Simulation summary

Task: estimate the HSE06 on r2SCAN geometries result for an In atom (bonded to 5 O; 3.61 Å from the defect) at an O vacancy holding two H (charge 0; as two H on metals; the missing O was bonded to 2 In and 2 Zn; nearest metals Zn at 1.9 Å, In at 2.1 Å, In at 2.2 Å, Zn at 3.0 Å and Zn at 3.3 Å) in a-InZnO (In:Zn = 1:2) (remark: such values missed their lab check, which had only other elements; a learned potential made the glass; the sign means little, as η is near 1).
Answer: QCC C_Q for In-115 -138 MHz

Q: What does r2SCAN+rVV10 give for an antiparallel bilayer of SnS2 in AbC AcB stacking (at -4% biaxial strain, sites lettered from the bottom, anions in capitals) (remark: not checked against measurements)?
A: The calculated Eg is 1.69 eV.

Task: estimate the optB88-vdW//rev-vdW-DF2 result for CH3CH adsorbed on Si-terminated HfSi(210) (axes b < c < a) (remark: the same calculation in rev-vdW-DF2 missed its lab check).
Answer: E_f (vs. CH₄(g), H₂(g)) 1.02 eV

Task: estimate the DFT (PBEsol) result for gold (Au) in Fm3̄m (under (001)[100] shear, all other stress components relaxed) (remark: the same calculation in r2SCAN missed its lab check; so low a stress is rough, and there may be a later peak).
Answer: τ_ideal (true shear stress, first peak) 1.38 GPa

Q: What does transition-state theory on r2SCAN+rVV10 with RPBE's prefactor give for a single copper atom on the (100) face of nickel (remark: this method missed its lab check on barriers)?
A: The adatom hop rate per path along the easy diffusion direction at 25 °C is 450 s⁻¹, the adatom hop rate per path along the easy diffusion direction at 100 °C is 43000 s⁻¹, the adatom hop rate per path along the easy diffusion direction at 250 °C is 7.6e+06 s⁻¹ and the adatom hop rate per path along the easy diffusion direction at 400 °C is 1.4e+08 s⁻¹.

Q: What does RPBE + dilute-defect thermodynamics with r2SCAN vibrations give for the titanium self-interstitial (Tiᵢ) in titanium disilicide (TiSi₂) in Fddd (Ti-Si split interstitial on the Si site, lowest-energy configuration found, axes set so that a < b < c) (remark: not checked against measurements)?
A: The lg cd at thermal equilibrium, 400 °C, stoichiometric material, cd per lattice site is -26.6, the base-10 logarithm of the equilibrium number of defects per lattice site at 400 °C in off-stoichiometric material with 0.2 at.% excess silicon is -36.6 and the base-10 logarithm of the equilibrium number of defects per lattice site at 400 °C in off-stoichiometric material with 0.2 at.% excess titanium is -17.8.

Task: estimate the rev-vdW-DF2 result for Ru(0001): cyclo[C(CC)CHCHC(CH)CHCH]* → cyclo[C(C)CHCHC(CC)CHCH]* + H* (remark: this method missed its lab check).
Answer: energy barrier for the surface reaction from the adsorbed initial state 0.52 eV

Q: What does HISS give for a threefold-coordinated N with a dangling bond (bonded to two Ga and one Al) near Si₃N₄/Al₀.₂₅Ga₀.₇₅N interfaces on polar Al₀.₂₅Ga₀.₇₅N faces (0.8 Å into the Al0.25Ga0.75N from interface 2, the N face, (000-1), of Al0.25Ga0.75N against Si3N4, total charge 0, reaction: N• + H2 → N-H + H) (remark: one path at one site in one model; the released atom ends up bonded, not free; not checked against measurements)?
A: The energy change from the isolated neutral dangling bond and gaseous H₂ to the initial state is 0.13 eV, the energy change from the isolated neutral dangling bond and gaseous H₂ to the final state is -0.34 eV and the reaction energy referenced to isolated reactants, with the products fully separated is -0.37 eV.